Relaxed structures from a DFT study of F on N's site at the threading edge (a-type) dislocation in GaN (P63mc)

They can include metastable forms and reference structures, such as a clean host or a free molecule. Learned potentials proposed many of the starting structures, and made any amorphous part.

The defect in the dipole's cell (FGa340N339, charge +1, net moment 1 μB), relaxed in r2SCAN:
680
Lattice="27.1075 0 -0.0001 1.6682 27.6389 -0.0003 0 0 10.3674" pbc="T T T"
Ga 19.441 0.166 0.001
Ga 22.795 0.175 0
Ga 16.053 0.327 0.002
Ga 26.214 0.36 0
Ga 2.519 0.549 0
Ga 12.655 0.535 0
Ga 5.914 0.704 -0.001
Ga 9.271 0.703 -0.001
Ga 19.639 11.182 0.001
Ga 22.707 11.154 0.001
Ga 25.763 11.248 -0.001
Ga 21.18 13.928 0.002
Ga 24.213 13.976 0
Ga 22.669 16.71 0
Ga 25.663 16.888 0
Ga 16.764 17.045 0
Ga 24.039 19.575 0.01
Ga 18.438 19.783 0.011
Ga 15.404 19.979 -0.001
Ga 2.952 20.053 -0.001
Ga 12.322 20.108 -0.001
Ga 17.302 22.638 0.007
Ga 14.068 22.802 0
Ga 22.781 25.004 0.011
Ga 19.305 25.18 0.01
Ga 26.286 25.26 0.003
Ga 15.901 25.412 0
Ga 2.585 25.456 0
Ga 12.556 25.575 -0.001
Ga 20.544 22.351 0.074
N 18.035 8.445 1.947
N 21.159 8.381 1.948
N 24.292 8.409 1.947
N 27.402 8.532 1.944
N 14.946 8.591 1.944
N 3.332 8.751 1.935
N 11.931 8.806 1.932
N 6.157 9.158 1.886
N 9.115 9.194 1.881
N 19.644 11.198 1.942
N 22.704 11.168 1.941
N 16.615 11.345 1.941
N 25.754 11.265 1.94
N 1.649 11.477 1.937
N 13.624 11.553 1.936
N 4.583 11.786 1.92
N 10.69 11.829 1.918
N 7.633 11.928 1.913
N 21.184 13.941 1.935
N 24.203 13.988 1.933
N 18.186 14.09 1.937
N 27.189 14.207 1.938
N 15.207 14.314 1.94
N 3.051 14.473 1.932
N 12.228 14.531 1.932
N 6.095 14.633 1.928
N 9.18 14.65 1.928
N 22.677 16.692 1.929
N 19.74 16.812 1.939
N 25.636 16.919 1.935
N 16.782 17.073 1.943
N 1.504 17.187 1.938
N 13.781 17.264 1.939
N 4.55 17.352 1.937
N 7.638 17.417 1.936
N 10.729 17.386 1.937
N 23.99 19.587 1.936
N 26.976 19.893 1.938
N 15.411 19.993 1.941
N 2.943 20.06 1.942
N 12.326 20.115 1.944
N 6.064 20.154 1.943
N 9.201 20.172 1.943
N 24.972 22.489 1.946
N 28.241 22.695 1.95
N 19.445 0.141 1.97
N 22.791 0.144 1.97
N 16.054 0.3 1.966
N 26.211 0.32 1.963
N 2.516 0.512 1.963
N 12.658 0.503 1.965
N 5.912 0.681 1.968
N 9.271 0.681 1.968
N 17.819 2.918 1.962
N 21.127 2.866 1.961
N 24.445 2.91 1.962
N 0.718 3.061 1.961
N 14.461 3.07 1.962
N 4.137 3.259 1.966
N 11.056 3.275 1.966
N 7.599 3.46 1.98
N 19.517 5.624 1.956
N 22.766 5.614 1.956
N 16.256 5.714 1.957
N 26.039 5.685 1.957
N 2.261 5.845 1.96
N 12.945 5.882 1.96
N 5.681 6.118 1.971
N 9.532 6.158 1.97
F 21.256 19.38 1.982
N 18.469 19.798 1.953
N 20.593 22.361 1.954
N 17.322 22.609 1.962
N 4.377 22.833 1.951
N 14.072 22.79 1.955
N 7.614 22.901 1.952
N 10.842 22.887 1.953
N 22.788 24.97 1.986
N 19.305 25.165 1.974
N 26.284 25.22 1.967
N 2.583 25.422 1.96
N 15.903 25.38 1.963
N 5.934 25.571 1.959
N 9.247 25.62 1.96
N 12.557 25.553 1.961
Ga 19.463 2.001 2.591
Ga 22.788 2.005 2.59
Ga 16.106 2.144 2.591
Ga 26.167 2.159 2.592
Ga 2.468 2.349 2.594
Ga 12.716 2.345 2.593
Ga 5.898 2.537 2.597
Ga 9.299 2.54 2.596
Ga 21.138 4.712 2.59
Ga 17.865 4.764 2.59
Ga 24.417 4.755 2.59
Ga 0.634 4.894 2.591
Ga 14.558 4.908 2.589
Ga 4.027 5.091 2.596
Ga 11.175 5.113 2.594
Ga 7.593 5.321 2.633
Ga 19.576 7.464 2.592
Ga 22.734 7.453 2.592
Ga 25.89 7.521 2.592
Ga 16.438 7.553 2.591
Ga 1.903 7.665 2.592
Ga 13.344 7.704 2.591
Ga 4.93 7.878 2.592
Ga 10.341 7.914 2.589
Ga 21.166 10.211 2.593
Ga 24.259 10.24 2.593
Ga 18.085 10.278 2.593
Ga 15.048 10.431 2.59
Ga 27.323 10.367 2.591
Ga 3.224 10.587 2.586
Ga 12.057 10.643 2.584
Ga 6.142 10.949 2.584
Ga 9.14 10.977 2.582
Ga 19.643 13.015 2.594
Ga 22.708 12.981 2.594
Ga 25.761 13.087 2.59
Ga 16.626 13.178 2.589
Ga 1.651 13.311 2.587
Ga 13.645 13.393 2.586
Ga 4.616 13.595 2.587
Ga 10.674 13.637 2.586
Ga 7.642 13.723 2.585
Ga 21.175 15.727 2.598
Ga 24.233 15.783 2.586
Ga 18.168 15.904 2.583
Ga 27.212 16.034 2.591
Ga 15.213 16.154 2.59
Ga 3.078 16.297 2.588
Ga 6.112 16.448 2.588
Ga 12.219 16.355 2.588
Ga 9.176 16.465 2.587
Ga 19.674 18.556 2.648
Ga 25.622 18.729 2.589
Ga 16.842 18.918 2.586
Ga 1.469 19.017 2.589
Ga 13.826 19.097 2.589
Ga 4.532 19.178 2.588
Ga 7.638 19.243 2.588
Ga 10.747 19.214 2.588
Ga 18.92 21.623 2.568
Ga 26.717 21.709 2.594
Ga 15.642 21.819 2.585
Ga 2.803 21.886 2.587
Ga 12.428 21.946 2.587
Ga 6.016 21.984 2.587
Ga 9.223 22.004 2.587
Ga 20.971 24.138 2.573
Ga 24.617 24.307 2.598
Ga 17.541 24.441 2.583
Ga 28.05 24.519 2.59
Ga 14.185 24.625 2.588
Ga 4.297 24.665 2.588
Ga 7.602 24.738 2.588
Ga 10.885 24.724 2.588
Ga 22.777 26.869 2.592
Ga 19.379 27.009 2.586
Ga 26.212 27.062 2.591
Ga 15.977 27.219 2.59
Ga 2.522 27.255 2.591
Ga 5.914 27.413 2.591
Ga 12.597 27.398 2.591
Ga 9.259 27.467 2.591
Ga 7.647 8.443 2.712
Ga 22.741 18.405 2.656
Ga 23.748 21.289 2.728
N 21.139 4.727 4.548
N 17.869 4.78 4.549
N 24.416 4.774 4.548
N 0.629 4.918 4.548
N 14.565 4.928 4.549
N 16.448 7.548 4.536
N 19.58 7.466 4.539
N 22.733 7.456 4.539
N 25.883 7.523 4.536
N 1.886 7.659 4.53
N 13.367 7.692 4.529
N 4.899 7.855 4.52
N 10.38 7.886 4.517
N 7.652 8.151 4.505
N 21.166 10.207 4.535
N 24.262 10.234 4.534
N 18.082 10.268 4.534
N 15.045 10.413 4.531
N 27.33 10.353 4.531
N 3.235 10.569 4.525
N 12.051 10.624 4.524
N 6.16 10.905 4.502
N 9.129 10.937 4.498
N 19.636 13.007 4.531
N 22.712 12.977 4.531
N 25.774 13.073 4.528
N 16.616 13.16 4.53
N 1.67 13.29 4.527
N 13.632 13.371 4.529
N 4.635 13.571 4.518
N 10.661 13.614 4.518
N 7.645 13.702 4.513
N 21.175 15.725 4.523
N 24.244 15.779 4.516
N 18.165 15.898 4.521
N 27.226 16.013 4.529
N 15.205 16.131 4.533
N 3.092 16.278 4.527
N 12.209 16.336 4.528
N 6.119 16.433 4.525
N 9.173 16.451 4.525
N 22.666 18.45 4.541
N 19.787 18.615 4.549
N 25.614 18.709 4.515
N 16.858 18.889 4.528
N 1.469 19.002 4.532
N 13.828 19.08 4.535
N 4.534 19.169 4.533
N 7.638 19.236 4.533
N 10.747 19.204 4.534
N 18.885 21.596 4.539
N 15.647 21.808 4.547
N 2.788 21.888 4.544
N 12.433 21.946 4.545
N 6.011 21.988 4.543
N 9.224 22.007 4.543
N 7.601 24.752 4.55
N 19.463 2.024 4.557
N 22.793 2.029 4.556
N 16.105 2.175 4.554
N 26.168 2.191 4.553
N 2.467 2.382 4.556
N 12.715 2.375 4.557
N 5.899 2.56 4.566
N 9.297 2.561 4.566
N 4.023 5.119 4.558
N 11.181 5.138 4.557
N 7.597 5.332 4.591
N 23.519 21.324 4.564
N 26.668 21.704 4.55
N 20.979 24.23 4.551
N 24.611 24.319 4.566
N 17.542 24.466 4.557
N 28.04 24.535 4.554
N 14.188 24.639 4.552
N 4.293 24.683 4.551
N 10.886 24.737 4.55
N 22.783 26.894 4.568
N 19.377 27.055 4.556
N 26.213 27.093 4.557
N 15.976 27.25 4.556
N 2.521 27.286 4.554
N 5.915 27.438 4.556
N 12.596 27.421 4.557
N 9.259 27.487 4.557
Ga 19.442 0.175 5.185
Ga 22.797 0.18 5.184
Ga 16.046 0.341 5.186
Ga 26.215 0.36 5.184
Ga 2.519 0.548 5.184
Ga 12.654 0.537 5.184
Ga 5.914 0.704 5.183
Ga 9.271 0.702 5.183
Ga 17.816 2.942 5.181
Ga 21.128 2.888 5.181
Ga 24.449 2.938 5.181
Ga 0.719 3.094 5.181
Ga 14.459 3.1 5.18
Ga 4.139 3.294 5.181
Ga 11.055 3.309 5.18
Ga 7.6 3.47 5.182
Ga 19.518 5.632 5.179
Ga 22.766 5.623 5.179
Ga 16.259 5.722 5.176
Ga 26.037 5.697 5.177
Ga 2.256 5.858 5.173
Ga 12.95 5.892 5.17
Ga 5.685 6.142 5.168
Ga 9.528 6.188 5.166
Ga 18.034 8.433 5.182
Ga 21.159 8.373 5.182
Ga 24.292 8.4 5.182
Ga 27.402 8.518 5.181
Ga 14.95 8.573 5.18
Ga 3.328 8.729 5.179
Ga 11.941 8.782 5.177
Ga 6.194 9.101 5.157
Ga 9.089 9.137 5.154
Ga 22.708 11.149 5.186
Ga 19.637 11.177 5.186
Ga 25.767 11.243 5.183
Ga 16.603 11.32 5.182
Ga 1.665 11.45 5.179
Ga 13.613 11.526 5.178
Ga 4.608 11.755 5.173
Ga 10.672 11.799 5.172
Ga 7.636 11.902 5.17
Ga 21.179 13.91 5.192
Ga 24.223 13.96 5.188
Ga 18.165 14.062 5.186
Ga 27.217 14.176 5.181
Ga 15.186 14.284 5.181
Ga 3.078 14.447 5.179
Ga 12.209 14.506 5.179
Ga 6.108 14.614 5.176
Ga 9.174 14.632 5.176
Ga 22.701 16.628 5.196
Ga 19.713 16.75 5.196
Ga 25.667 16.889 5.186
Ga 16.758 17.045 5.187
Ga 1.53 17.162 5.182
Ga 13.764 17.242 5.183
Ga 4.565 17.337 5.18
Ga 7.642 17.407 5.179
Ga 10.721 17.372 5.181
Ga 24.064 19.602 5.172
Ga 18.412 19.802 5.197
Ga 26.993 19.876 5.184
Ga 15.404 19.975 5.187
Ga 2.951 20.053 5.182
Ga 12.323 20.108 5.183
Ga 6.068 20.152 5.181
Ga 9.202 20.17 5.181
Ga 24.921 22.493 5.176
Ga 17.304 22.642 5.191
Ga 28.229 22.706 5.178
Ga 4.376 22.846 5.181
Ga 14.072 22.802 5.184
Ga 7.615 22.912 5.181
Ga 10.843 22.896 5.182
Ga 22.787 25.022 5.199
Ga 19.283 25.235 5.199
Ga 26.285 25.261 5.188
Ga 15.898 25.415 5.186
Ga 2.585 25.455 5.184
Ga 5.937 25.595 5.182
Ga 9.249 25.639 5.182
Ga 12.556 25.575 5.183
Ga 20.408 22.557 5.301
Ga 21.278 19.326 5.437
N 26.211 0.32 7.147
N 2.516 0.513 7.146
N 12.656 0.505 7.148
N 17.818 2.919 7.146
N 21.127 2.867 7.145
N 24.445 2.91 7.145
N 0.718 3.06 7.145
N 14.459 3.072 7.146
N 4.137 3.259 7.149
N 11.055 3.276 7.15
N 19.517 5.624 7.14
N 22.767 5.613 7.139
N 16.256 5.714 7.141
N 26.04 5.684 7.141
N 2.261 5.844 7.144
N 12.944 5.883 7.144
N 18.034 8.444 7.131
N 21.159 8.38 7.132
N 24.292 8.408 7.131
N 27.403 8.53 7.128
N 14.945 8.59 7.128
N 3.332 8.75 7.119
N 11.931 8.806 7.116
N 6.157 9.157 7.07
N 9.115 9.193 7.065
N 19.644 11.195 7.126
N 22.705 11.165 7.125
N 16.613 11.342 7.125
N 25.757 11.259 7.123
N 1.651 11.473 7.12
N 13.623 11.551 7.12
N 4.584 11.784 7.104
N 10.69 11.829 7.102
N 7.633 11.928 7.097
N 21.183 13.935 7.122
N 24.213 13.975 7.12
N 18.179 14.083 7.124
N 27.196 14.198 7.12
N 15.204 14.31 7.123
N 3.054 14.471 7.116
N 12.227 14.53 7.116
N 6.096 14.632 7.112
N 9.179 14.649 7.112
N 22.703 16.638 7.103
N 19.719 16.771 7.111
N 25.652 16.902 7.121
N 16.775 17.068 7.129
N 1.513 17.183 7.122
N 13.776 17.262 7.123
N 4.554 17.352 7.12
N 7.639 17.417 7.12
N 10.727 17.386 7.121
N 24.092 19.55 7.08
N 18.401 19.802 7.116
N 27.005 19.888 7.125
N 15.393 19.989 7.127
N 2.955 20.061 7.124
N 12.319 20.115 7.127
N 6.068 20.155 7.126
N 9.2 20.173 7.127
N 20.515 22.423 7.128
N 24.991 22.491 7.127
N 17.301 22.617 7.139
N 28.248 22.697 7.131
N 4.38 22.834 7.134
N 14.065 22.792 7.137
N 7.614 22.902 7.135
N 10.84 22.888 7.136
N 2.583 25.423 7.143
N 15.899 25.384 7.146
N 5.935 25.572 7.143
N 9.247 25.621 7.144
N 12.555 25.555 7.144
N 19.444 0.144 7.154
N 22.792 0.144 7.154
N 16.05 0.307 7.151
N 5.912 0.681 7.151
N 9.27 0.681 7.152
N 7.599 3.46 7.163
N 5.681 6.117 7.155
N 9.532 6.159 7.154
N 22.785 24.97 7.172
N 19.294 25.188 7.161
N 26.283 25.22 7.152
N 21.282 19.48 7.275
Ga 19.464 2.003 7.775
Ga 22.788 2.005 7.775
Ga 16.104 2.148 7.776
Ga 26.167 2.159 7.775
Ga 2.468 2.349 7.778
Ga 12.715 2.346 7.777
Ga 5.898 2.537 7.781
Ga 9.298 2.54 7.78
Ga 21.138 4.713 7.774
Ga 17.865 4.765 7.774
Ga 24.417 4.755 7.774
Ga 0.634 4.894 7.774
Ga 14.557 4.909 7.773
Ga 4.027 5.091 7.78
Ga 11.175 5.114 7.778
Ga 7.593 5.321 7.817
Ga 19.576 7.464 7.776
Ga 22.734 7.452 7.776
Ga 25.89 7.521 7.775
Ga 16.437 7.552 7.775
Ga 1.904 7.664 7.776
Ga 13.343 7.704 7.775
Ga 4.931 7.877 7.775
Ga 10.34 7.914 7.772
Ga 21.166 10.21 7.778
Ga 24.259 10.238 7.777
Ga 18.084 10.277 7.777
Ga 15.047 10.43 7.774
Ga 27.325 10.363 7.775
Ga 3.225 10.585 7.77
Ga 12.056 10.643 7.768
Ga 6.143 10.948 7.768
Ga 9.14 10.977 7.766
Ga 19.641 13.014 7.779
Ga 22.709 12.98 7.778
Ga 25.767 13.079 7.776
Ga 16.622 13.174 7.775
Ga 1.656 13.306 7.771
Ga 13.643 13.392 7.77
Ga 4.618 13.594 7.771
Ga 10.672 13.636 7.77
Ga 7.643 13.723 7.769
Ga 21.176 15.731 7.787
Ga 24.246 15.77 7.787
Ga 18.162 15.9 7.785
Ga 27.224 16.023 7.773
Ga 15.208 16.151 7.773
Ga 3.084 16.294 7.772
Ga 6.114 16.447 7.772
Ga 12.216 16.353 7.772
Ga 9.176 16.465 7.771
Ga 22.746 18.399 7.762
Ga 19.696 18.571 7.76
Ga 25.656 18.709 7.787
Ga 16.83 18.913 7.783
Ga 1.488 19.015 7.774
Ga 13.817 19.095 7.774
Ga 4.539 19.178 7.772
Ga 7.639 19.243 7.772
Ga 10.744 19.213 7.772
Ga 18.88 21.608 7.758
Ga 26.732 21.705 7.775
Ga 15.631 21.817 7.769
Ga 2.808 21.886 7.77
Ga 12.424 21.947 7.77
Ga 6.017 21.985 7.77
Ga 9.223 22.005 7.771
Ga 20.961 24.156 7.791
Ga 24.616 24.3 7.784
Ga 17.536 24.444 7.77
Ga 28.05 24.519 7.773
Ga 14.183 24.626 7.772
Ga 4.298 24.666 7.772
Ga 7.602 24.738 7.772
Ga 10.884 24.725 7.772
Ga 22.777 26.87 7.777
Ga 19.375 27.02 7.78
Ga 26.212 27.061 7.775
Ga 15.975 27.221 7.775
Ga 2.523 27.255 7.775
Ga 5.914 27.413 7.775
Ga 12.596 27.399 7.774
Ga 9.258 27.467 7.775
Ga 7.647 8.442 7.896
Ga 23.808 21.23 7.866
N 19.463 2.018 9.741
N 22.791 2.026 9.74
N 16.108 2.166 9.739
N 26.168 2.19 9.736
N 2.467 2.382 9.74
N 12.716 2.374 9.741
N 5.899 2.56 9.75
N 9.297 2.561 9.75
N 21.139 4.725 9.733
N 17.869 4.778 9.733
N 24.415 4.773 9.732
N 0.628 4.919 9.732
N 14.567 4.925 9.733
N 4.023 5.12 9.741
N 11.182 5.137 9.741
N 16.449 7.548 9.72
N 19.58 7.466 9.723
N 22.733 7.456 9.723
N 25.882 7.523 9.72
N 1.885 7.66 9.714
N 13.368 7.691 9.713
N 4.899 7.855 9.704
N 10.38 7.886 9.7
N 7.652 8.151 9.689
N 21.166 10.208 9.719
N 24.261 10.236 9.718
N 18.083 10.27 9.718
N 15.047 10.415 9.716
N 27.328 10.355 9.715
N 3.234 10.569 9.709
N 12.052 10.623 9.708
N 6.159 10.905 9.685
N 9.129 10.937 9.682
N 19.639 13.011 9.715
N 22.709 12.981 9.715
N 25.767 13.081 9.714
N 16.622 13.167 9.716
N 1.669 13.29 9.712
N 13.633 13.371 9.713
N 4.634 13.571 9.702
N 10.661 13.614 9.702
N 7.645 13.702 9.697
N 21.175 15.741 9.714
N 24.219 15.801 9.719
N 18.189 15.918 9.722
N 27.224 16.011 9.712
N 15.208 16.13 9.716
N 3.091 16.277 9.712
N 12.21 16.336 9.712
N 6.118 16.433 9.709
N 9.173 16.451 9.709
N 22.669 18.483 9.68
N 19.783 18.635 9.69
N 25.616 18.711 9.721
N 16.854 18.889 9.729
N 1.472 19.002 9.718
N 13.825 19.08 9.72
N 4.534 19.169 9.718
N 7.638 19.236 9.717
N 10.746 19.204 9.718
Ga 21.309 19.829 9.661
N 23.575 21.298 9.701
N 18.828 21.59 9.726
N 26.676 21.706 9.733
N 15.635 21.811 9.732
N 2.79 21.888 9.728
N 12.429 21.946 9.729
N 6.011 21.988 9.727
N 9.223 22.007 9.727
N 17.54 24.463 9.741
N 28.041 24.536 9.738
N 14.187 24.641 9.737
N 4.293 24.683 9.735
N 10.886 24.738 9.734
N 7.601 24.753 9.734
N 19.384 27.027 9.748
N 26.213 27.091 9.74
N 15.977 27.248 9.74
N 2.521 27.286 9.738
N 5.915 27.438 9.74
N 12.596 27.421 9.741
N 9.259 27.487 9.74
N 7.597 5.332 9.775
N 20.991 24.16 9.762
N 24.613 24.313 9.751
N 22.781 26.884 9.752
Ga 9.528 6.188 10.35
Ga 6.194 9.101 10.341
Ga 9.089 9.137 10.338
Ga 17.816 2.939 10.365
Ga 21.127 2.885 10.365
Ga 24.448 2.937 10.364
Ga 0.719 3.094 10.365
Ga 14.461 3.096 10.364
Ga 4.139 3.294 10.365
Ga 11.055 3.308 10.364
Ga 7.6 3.47 10.366
Ga 19.518 5.631 10.363
Ga 22.766 5.623 10.363
Ga 16.26 5.721 10.36
Ga 26.037 5.697 10.361
Ga 2.256 5.859 10.356
Ga 12.952 5.891 10.354
Ga 5.684 6.142 10.352
Ga 18.035 8.434 10.365
Ga 21.159 8.374 10.366
Ga 24.292 8.402 10.365
Ga 27.401 8.52 10.365
Ga 14.951 8.574 10.364
Ga 3.328 8.729 10.363
Ga 11.941 8.781 10.361
Ga 16.606 11.325 10.365
Ga 1.665 11.451 10.363
Ga 13.614 11.526 10.361
Ga 4.608 11.755 10.357
Ga 10.672 11.799 10.356
Ga 7.637 11.902 10.354
Ga 18.175 14.077 10.366
Ga 27.214 14.177 10.366
Ga 15.188 14.285 10.364
Ga 3.077 14.447 10.362
Ga 12.21 14.506 10.362
Ga 6.107 14.614 10.36
Ga 9.175 14.632 10.36
Ga 19.746 16.832 10.365
Ga 1.527 17.162 10.365
Ga 13.767 17.242 10.366
Ga 4.564 17.337 10.364
Ga 7.642 17.406 10.363
Ga 10.722 17.372 10.365
Ga 26.993 19.88 10.363
Ga 6.068 20.152 10.366
Ga 9.201 20.17 10.366
Ga 24.932 22.49 10.357
Ga 28.233 22.708 10.363
Ga 4.377 22.847 10.365
Ga 7.614 22.912 10.365
Ga 10.841 22.897 10.366
Ga 5.937 25.595 10.366
Ga 9.248 25.64 10.366
